| Formula | Symmetry | Case | Method | Remark | Result |
|---|---|---|---|---|---|
| trigonal Ca2PCl | P3m1 | - | WC | - | electron effective mass 0.76 m_e |
| cubic InC (indium carbide) | Fm-3m | - | DFT-LDA | - | elastic constant C44 60.44 GPa; Poisson's ratio (Hill average) 0.306; longitudinal speed of sound in a polycrystal 5.552 km/s; transverse speed of sound in a polycrystal 2.937 km/s; elastic Debye temperature 412.7 K |
| ordered Hf0.5Zr0.5S2 | - | freestanding sheet, uniaxial Δa/a0 = +2.4%, with a the shortest lattice vector | GLLB-SC | - | electron effective mass 0.45 m_e |
| trigonal Ta2Nb4C3 (tantalum niobium carbide) | P-3m1 | ε_[1-100] = +0.75%, uniaxial | rev-vdW-DF2 | doubtful | density of states within about 0.2 eV of the Fermi level 0.367 states/eV per atom |
| monoclinic LaTaO4 (lanthanum tantalum oxide) | P2/c | - | RPBE | - | electron effective mass 1.70 m_e |
| NbReS4 | P-6m2 | - | DFT-LDA | - | density of states within about 0.2 eV of the Fermi level 0.754 states/eV per atom |
| TiSn3S8 (titanium tin sulfide) | - | freestanding sheet | DFT (r2SCAN) | - | electron affinity 5.97 eV |
| orthorhombic Ag-Cu-Sn compound Ag3Cu3Sn2 | Pmm2 | -1% (100) biaxial strain | DFT (PBEsol) | - | lattice constant a 4.541 Å; lattice constant b 5.743 Å; lattice constant c 4.908 Å; density 9.752 g/cm³; mean distance to the nearest neighbour 2.722 Å; shortest distance from Sn to its first shell of neighbours 2.699 Å |